Calculated properties

* rhombohedral BaCoF₆ (No. 166): derived from the RPA on formation and cohesion (on r²SCAN's orbitals) ΔE_f per F atom (RPA) -3.55 eV
* Li2SnF6 (P-31m): derived from the RPA on formation and cohesion (on r²SCAN's orbitals) ΔE_f per F atom (RPA) -4.40 eV